First-principles data

1. a-Si<sub>3</sub>N<sub>4</sub> with 4.3 NH<sub>2</sub>/nm² and 4.3 NH/nm², reaction N-H* + SiHCl3 → N-SiHCl2* + HCl, A = 1.16 nm² per cell: ωB97M-V//r2SCAN+rVV10 (remark: r2SCAN+rVV10 missed its lab check on barriers; its edge-sharing tetrahedra may be unusually reactive; one patch of a glass that a learned potential made; the slab has a lower form) transition-state energy relative to the separated reactants -0.33 eV
2. bare W(110), reaction Ru(tmm)(CO)3 → C7H5O3Ru* + H* (by C-H scission; Ru(tmm)(CO)3 = tricarbonyl(trimethylenemethane)ruthenium) at a full inhibitor layer of acetic acid (bound by AcOH → C2H3O2* + ½ H2; 7.4 per nm²), 1.48 nm² cell: optB88-vdW//r2SCAN+rVV10 (remark: not checked against measurements; from a constrained structure, not a true saddle; the inhibitors move aside, over an unknown barrier) transition-state energy relative to the separated reactants 4.93 eV, activation energy from the adsorbed state 5.41 eV, E<sub>TS</sub>(inhibited) − E<sub>TS</sub>(uninhibited), each at its best site 9.51 eV